crystal & symmetry & case & theory & remark & result & expt. \\
\hline
trigonal HfTe₂ & P3̄m1, No. 164 & 2D form, thickness of 3 layers & r2SCAN & - & density of states within about 0.2 eV of the Fermi level 0.208 states/eV per atom & - \\
SnS2 & I-42d & (110) surface, 5.7 Å film & LDA & - & ionization energy 6.01 eV & SnS2 (P-3m1): ionisation energy 6.54 eV \\
low cristobalite (SiO₂) & - & neutral Cu interstitial defect, 24-atom simulation cell & HSE06 & - & computed gap between filled and empty levels 0.741 eV; net spin moment of the cell 0.981 μB; largest spin moment on one atom 0.311 μB & - \\
orthorhombic CdSb (010) & Pbca, No. 61 & film thickness 8.3 Å & MACE-MPA-0+D3(BJ) (machine-learned potential) & - & surface energy 0.58 J/m2 & - \\
Bi2O2Se & I4/mmm & (101) surface, 11.1 Å film & PBEsol & - & ionization energy 4.61 eV & Bi2O2Se (I4/mmm): ionisation energy 5.1 eV (n-type, valence band level) \\
trigonal NaCu₄SO₃ & P3m1, No. 156 & - & PBE & doubtful: the cell and its end members may not have kept one structure & energy of mixing from NaCu4S4 and NaCu4O4 in the P-3m1 structure 60.94 meV/atom & - \\
sinoite (Si₂N₂O) & - & - & PBE & - & computed smallest direct gap 4.930 eV & - \\
MnPTe₃ & - & 2D form & PBE & - & lattice constant a 6.817 Å; height between the outermost atoms 3.548 Å & - \\
orthorhombic In₂AlN₃ (100) & Cmc2₁, No. 36 & film thickness 5.1 Å & PBEsol & - & ionization energy 4.88 eV & - \\
rhombohedral ordered CdHf₀.₅Zr₀.₅O₃ & R3, No. 146 & neutral vacant Cd site (site 1 of 2), 30-atom simulation cell & PBE & - & computed widest gap near the Fermi level 2.270 eV; computed gap between filled and empty levels 0.000 eV & - \\
Si7C4Ge3 & R3m & - & PBE & - & lattice constant a 3.304 Å; lattice constant c 62.92 Å & - \\
orthorhombic ordered SbSBr₀.₅I₀.₅ & Pmn2₁, No. 31 & - & PBE+D3(BJ) & without LO-TO splitting & top optical phonon 313 cm-1 & - \\